## intermetallic FeCo5Pd (space group R3m, No. 160), ε = -2.4% along [11-20], all other strain components zero
PBEsol results
net magnetic moment: 1.6 μB/atom

## intermetallic MnPt5Zn4 (space group P4/mmm, No. 123)
r2SCAN+rVV10 results
net magnetic moment: 0.5 μB/atom

## intermetallic CoNi4Ag3 (space group P4mm, No. 99)
LDA results
net magnetic moment: 0.5 μB/atom

## Y2MnFe3Ge4 (yttrium manganese iron germanide) (space group C222, No. 21)
vdW-DF-C09 results
net magnetic moment: 0.5 μB/atom

## intermetallic Ta6VFe (space group Pmmm, No. 47)
optPBE-vdW results
net magnetic moment: 0.0 μB/atom

## Mo2TiS6 (molybdenum titanium sulfide) (space group P-31m, No. 162), at the lattice parameters of Hf2TiS6
HSE06 results
net magnetic moment: 0.1 μB/atom

## yttrium chromite (space group Pnma, No. 62), +0.8% axial strain in the [100] direction
vdW-DF results
remark: not the ground state
net magnetic moment: 0.6 μB/atom

## Ca2OsBiO6 (calcium osmium bismuth oxide) (space group R-3, No. 148), ε_biax = -2% in the (0001) plane
r2SCAN results
net magnetic moment: 0.3 μB/atom

## Fe5Pb (space group P-3m1), spins ferromagnetic
LDA results
net magnetic moment: 1.9 μB/atom

## Fe12GaGe3 (space group Imm2), spins ferromagnetic
PBEsol results
net magnetic moment: 1.5 μB/atom

## intermetallic FeCu12In3 (space group P4/mmm, No. 123)
PBEsol results
net magnetic moment: 0.2 μB/atom

## CsRbReO4 (cesium rubidium rhenium oxide) (space group I-4, No. 82)
r2SCAN results
net magnetic moment: 0.1 μB/atom